Si2 V1 in P6_222, hexagonal, jump of one matrix silicon atom into an adjacent vacant silicon site, 2.47 Å jump with fractional vector 0.33, 0.16, 0.33; DFT-r2SCAN (remark: not checked against measurements); saddle-point energy relative to the initial state: 0.81 eV
Rh2 Si1 in Pnma, orthorhombic, jump of one matrix rhodium atom into an adjacent vacant rhodium site, 2.81 Å jump with fractional vector 0.32, -0.5, 0.14, from the 4c Rh site whose nearest neighbor is Si at 2.39 Å to an equivalent one; DFT-r2SCAN (remark: not checked against measurements); saddle-point energy relative to the initial state: 2.00 eV